Within LDA on r2SCAN+rVV10 geometries, an unsupported 10-cation-layer Hf0.5Zr0.5O2 (101) slab cleaved from the tetragonal P42/nmc phase (indexed on a 3.6 × 3.6 × 5.2 Å cell, Hf and Zr in alternate planes, bare) (remark: not checked against measurements) is found to have a surface formation energy (mean of both faces) of 1.44 J/m^2, a ΔE vs. bulk monoclinic (P21/c) of 287.6 meV per cation, a bulk energy of the parent phase with respect to monoclinic P21/c bulk of 84.7 meV per cation and a vacuum-level difference ΔE_vac between the two sides (absolute value) of 0.00 eV.

Within LDA on r2SCAN+rVV10 geometries, a vacuum-separated HfO2 (010) slab containing 6 cation layers and constructed from the monoclinic structure (space group P21/c) (with 2 HF taken up on each face per 26 Å² cell) (remark: not checked against measurements) is found to have a surface formation energy (mean of both faces, relative to the crystal and free HF at 0 K) of -1.13 J/m^2, a relative energy ΔE taking the bulk m-phase (P21/c) and isolated HF at 0 K as zero of -309.9 meV per cation and an energy of adsorption on the initially bare film, per HF (negative when energetically favoured) of -2.355 eV.

a free-standing β-Ga2O3 (010) slab (C2/m phase) with 10 cation layers (indexed on a 12.2 × 3.0 × 5.8 Å cell, at +2% biaxial strain, bare) was studied in r2SCAN+rVV10 (remark: not checked against measurements), where its surface formation energy (mean of both faces, relative to the equally strained crystal) equals 1.74 J/m^2, its energy relative to the bulk β (C2/m) phase without strain equals 416.4 meV per cation, its energy of the equally strained crystal that it was cut from relative to the bulk β (C2/m) phase without strain equals 25.8 meV per cation and its vacuum-level difference ΔE_vac between the two sides (absolute value) equals 0.00 eV.

an unsupported 5-cation-layer ZrO2 (010) slab cleaved from the antipolar Pbca phase (indexed on a 10.1 × 5.3 × 5.1 Å cell, bare) was studied in LDA on r2SCAN+rVV10 geometries (remark: not checked against measurements), where its surface formation energy (mean of both faces) equals 1.80 J/m^2, its ΔE vs. bulk monoclinic (P21/c) equals 602.7 meV per cation, its bulk energy of the parent phase with respect to monoclinic P21/c bulk equals 26.4 meV per cation and its vacuum-level difference ΔE_vac between the two sides (absolute value) equals 0.00 eV.

Within PBEsol on r2SCAN+rVV10 geometries, an unsupported monoclinic θ-Al2O3(001) film (C2/m, 6 cation layers) (indexed on a 11.8 × 2.9 × 5.6 Å cell, 2×1 cell, with 2 × (O replaced by NH) on each face per 34 Å² cell) (remark: not checked against measurements) is found to have a surface formation energy (mean of both faces, relative to the crystal and free NH3 and H2O at 0 K) of 2.44 J/m^2, an energy relative to the bulk α (corundum, R-3c) phase and free NH3 and H2O at 0 K of 528.0 meV per cation, an energy of the crystal that it was cut from relative to the bulk α (corundum, R-3c) phase of 94.7 meV per cation and a reaction energy relative to the bare film per O replaced by NH, with NH3 consumed and H2O released (negative if favorable) of 0.091 eV.

Within rev-vdW-DF2, the (10-11) surface of pentatitanium trisilicide (Ti5Si3) in P6_3/mcm, hexagonal (outer planes as cut: Ti2/Si/Ti/TiSi at depths of 0.0/0.6/0.7/1.0 Å) (remark: not checked against measurements) is found to have a surface formation energy (at mid-range chemical potentials) of 2.41 J/m^2, a surface formation energy (Si-poor limit) of 2.33 J/m^2 and a surface formation energy (Si-rich limit) of 2.50 J/m^2.

The (210) surface of copper (Cu) in Fm-3m, cubic (unreconstructed, vicinal to (110)) was studied in PBEsol (remark: not checked against measurements), where its surface formation energy equals 1.98 J/m^2. Experiment gives Cu (Fm-3m) a mean surface energy of 1.65 J/m².

a self-standing TiO2(210) film of 4 cationic layers derived from the bulk brookite structure (indexed on a 9.2 × 5.4 × 5.1 Å cell, bare) was studied in PBEsol on r2SCAN+rVV10 geometries (remark: not checked against measurements), where its surface formation energy (mean of both faces) equals 0.79 J/m^2 and its vacuum-level difference ΔE_vac between the two sides (absolute value) equals 0.00 eV.

Within optB88-vdW//rev-vdW-DF2, the (201) surface of hafnium monosilicide (HfSi) in Pnma, orthorhombic (outer planes as cut: Hf/HfSi/Si/Si at depths of 0.0/0.6/1.2/1.5 Å, axes: 6.9 × 3.8 × 5.2 Å) (remark: not checked against measurements) is found to have a surface formation energy of 2.37 J/m^2.

a free-standing (110) film of 5 cation layers cut from rock salt (Fm-3m) ZnO (bare) was studied in LDA on r2SCAN+rVV10 geometries (remark: not checked against measurements; unsure, as the film's gap is nearly or fully closed in r2SCAN+rVV10), where its surface formation energy (mean of both faces) equals 1.88 J/m^2, its energy relative to bulk wurtzite (P63mc) equals 818.4 meV per cation and its vacuum-level difference ΔE_vac between the two sides (absolute value) equals 0.00 eV.

Within r2SCAN+rVV10//rev-vdW-DF2, the (310) surface of platinum dialuminide (PtAl2) in Fm-3m, cubic (remark: not checked against measurements) is found to have a surface formation energy of 2.02 J/m^2.